With HLE17, we obtain for the (001) surface of monoclinic IrSiTe [P2₁/c] (thickness t = 5.8 Å) (remark: doubtful) a work function Φ of 5.7 eV.
Calculations on the (112̄0) surface of hexagonal TaSn₂ intermetallic [P6₂22] (thickness t = 3.6 Å) with r2SCAN yield a ⟨dNN⟩ of 2.740 angstrom, a distance between the top and bottom atomic planes of the slab of 3.272 angstrom and a shortest interatomic distance d_min of 2.695 angstrom.
Calculations on I(Te) (site 3 of 3) in monoclinic ordered Cd₀.₈Zn₀.₂Se₀.₄Te₀.₆ [C2] (1 in every 9 substituted) with r2SCAN+D3(BJ) (remark: doubtful: it includes the strain energy of another functional's geometry) yield a substitution energy E_sub of 0.9 eV.
Calculations on a sheet of rhombohedral lutetium oxide bromide [R3̄m] (1-layer-thick film) with rVV10 yield an ionization potential (IP) of 7.2 eV.